Simulation summary

With r2SCAN meta-GGA, we obtain for a neutral $\mathrm{Vac_{Zn}}$ center in ZnPdIr$_{2}$Sc$_{4}$ (R-3m, no. 166) (simulation box of 32 atoms) an average outward relaxation of the first-neighbor shell around the defect of -0.080 Å and a max. displacement of host atoms of 0.081 Å.

With MACE-MPA-0 (machine-learned potential), we obtain for Se substituting for Ga in Ga2S2Te (I41md) (1 in 12) a substitutional energy of 2.7 eV.

Calculations on Eu2H3Br (P-3m1) with GGA-PBEsol yield a cell length a of 3.964 Å, a unit cell dimension c of 6.882 Å, a crystallographic density D$_{x}$ of 6.859 g/cm3, an average nearest-neighbor distance ⟨d$_{NN}$⟩ of 2.477 Å and a minimum nearest-neighbour distance of 2.310 Å.

Calculations on NbTiSb (P4/nmm, no. 129) with GGA-PBEsol (remark: without LO-TO splitting) yield a highest-frequency Γ mode without LO–TO splitting of 274 cm⁻¹.

With r2SCAN+D3(BJ), we obtain for a sheet of WNbS$_{3}$Se (P2$_{1}$/m, no. 11) (2-layer stack) an electron work function of 5.8 eV.

With DFT-LDA, we obtain for a $\mathrm{Pd_{Cu}}$ center (site 2 of 3) in η2-CuAl (sublattice concentration 1/15) (remark: doubtful: it includes the strain energy of another functional's geometry) a substitutional energy of -1.3 eV.

With r2SCAN meta-GGA, we obtain for Ga5SnP2As2Sb2 (Cm) (middle pair) (remark: doubtful) a pair binding energy (negative = bound) of -0.004 eV.

With r2SCAN meta-GGA, we obtain for a (110)-oriented surface of zircon-type gadolinium chromate(V) (film thickness 7.6 Å) a near-E$_{F}$ spin polarization of 100 % and a highest spin moment of any atom of 6.763 μB.